DFT results

| crystal | space group | functional | DOS at the Fermi level [per eV per atom] |
|---|---|---|---|
| ordered In0.75Ga0.25Bi | P-43m | r2SCAN+rVV10 | 0.55 |
| Ir3Ni | Pmmm | DFT-r2SCAN | 0.89 |
| Cu8Pt2Rh | C2/m | DFT-r2SCAN | 0.36 |
| NbRuNa2O6 | P21/c | DFT-r2SCAN | 0.027 |
| Ca5Zn3 | P4/mmm | DFT-r2SCAN | 0.79 |
| HfTiAs2 | P-3m1 | DFT-r2SCAN | 0.64 |
| VHfB3 | Cmcm | DFT-r2SCAN | 0.19 |
| RhCaN | P4/mmm | DFT-r2SCAN | 0.39 |
| SnZr2Hf3 | Cmmm | DFT-r2SCAN | 0.66 |
| Al2Ga5Mg2 | P-1 | DFT-r2SCAN | 0.34 |
| Ga2MnV | P4/mmm | DFT-r2SCAN | 0.50 |
| Mg2WRh5B2 | P4/mbm | DFT-r2SCAN | 0.32 |
| GaZn4Sr5 | P4/mmm | DFT-r2SCAN | 0.63 |
| Ir6ZrY5 | Cmmm | DFT-r2SCAN | 0.36 |
| SnGa2Au2 | P63/mmc | DFT-r2SCAN | 0.31 |
| Al5Ga4Zn2 | P-1 | DFT-r2SCAN | 0.32 |